Simulation summary

| compound | symmetry | case | functional | remark | result |
|---|---|---|---|---|---|
| AlN | - | zirconium substitutional on aluminum, charge-state-specific ground-state geometry | HSE06 | not checked against measurements | relaxation volume ΔV_rel of the +1 charge state, Fermi energy at the valence band edge 8.4 Å3; relaxation volume of the defect with charge +1, electron chemical potential at the CBM 15.4 Å3; formation energy shift per percent of tensile biaxial (001) strain, q = +1, at E_F = E_V -119 meV/%; strain sensitivity of the charged-state formation energy at the VBM, q = +1, uniaxial tensile stress along [100], signed per unit tensile strain -42 meV/% |
| monoclinic Ga2O3 | - | bromine substitutional on oxygen, charge-state-specific ground-state geometry | r2SCAN | not checked against measurements | relaxation volume ΔV_rel of the +1 charge state, Fermi energy at the valence band edge 13.5 Å3; relaxation volume of the defect with charge +1, electron chemical potential at the CBM 20.7 Å3; formation energy shift per percent of tensile biaxial (001) strain, q = +1, at E_F = E_V -146 meV/%; strain sensitivity of the charged-state formation energy at the VBM, q = +1, uniaxial tensile stress along [100], signed per unit tensile strain -20 meV/% |
| monoclinic HfO2 | P21/c | Pb on Hf's site, in its lowest form at each charge | DD-r²SCAN | not checked against measurements | relaxation volume ΔV_rel of the +1 charge state, Fermi energy at the valence band edge 4.5 Å3; relaxation volume of the defect with charge +1, electron chemical potential at the CBM 5.8 Å3 |
| 3C-SiC | No. 216 | interstitial hydrogen atom paired with an oxygen substitutional on carbon, charge-state-specific ground-state geometry | r2SCAN | the pair may not be bound; not checked against measurements | relaxation volume ΔV_rel of the +3 charge state, Fermi energy at the valence band edge 1.7 Å3; relaxation volume of the defect with charge +3, electron chemical potential at the CBM 0.3 Å3; (dE_f/dε_∥)_min over orientations, (001) biaxial strain, tension positive, q = +3, E_F = E_VBM -54 meV/%; maximum dE_f/dε over defect orientations for biaxial tensile strain in the (001) plane, q = +3, E_F at the VBM -21 meV/%; rate of change of the formation energy with uniaxial-stress tensile strain along [110], q = +3, Fermi energy at the valence band edge, lowest value over orientations -52 meV/%; max. dE_f/dε over orientations (uniaxial stress ∥ [110], tensile ε > 0, q = +3, E_F = E_VBM) 9 meV/% |